Calculated properties

Calculations on an In atom (neighbours O at 2.03, 2.04, 2.07 and 2.25 Å; nearest metal Ga at 3.25 Å) in low-density amorphous structure of InGaZnO₄ at 4.75 grams per cubic centimetre (undefected host, quenched structure no. 3) with LAK ΔSCF on r2SCAN geometries (remark: not checked against measurements; a learned potential made the glass) yield a XPS chemical shift ΔEb of the In 3d level relative to its mean in the defect-free film of 0.40 eV.